First-principles data

cuprite (red copper oxide), (111) slab, t_film = 4.9 Å by PBE+U+D3(BJ) (remark: doubtful: it includes the strain energy of another functional's geometry) => E_surf 1.38 J/m2
NbTaLi2O6 (010) in Amm2, no. 38, t_film = 6.6 Å by DFT-PBE => E_surf 0.11 J/m2
GaInAs2 (11-20) in P3m1, no. 156, t_film = 10.5 Å by r2SCAN+D4 (remark: doubtful: it includes the strain energy of another functional's geometry) => E_surf 0.59 J/m2
Cu5Pt (010) in Cmmm, no. 65, t_film = 16.1 Å by DFT-PBEsol => E_surf 1.91 J/m2
NbTiO4 (100) in I-4m2, no. 119, t_film = 7.9 Å by DFT-PBEsol (remark: doubtful: it includes the strain energy of another functional's geometry) => E_surf 0.67 J/m2
Sn4Au (110) in Ccce, no. 68, t_film = 5.7 Å by DFT (LDA) => E_surf 0.55 J/m2
TlCu2S2 (101) in I4/mmm, no. 139, t_film = 10.7 Å by PET-OMat-S (machine-learned potential) => E_surf 0.32 J/m2
tetragonal hafnium(IV) oxide (100), t_film = 9.0 Å by MACE-MPA-0 (machine-learned potential) => E_surf 1.41 J/m2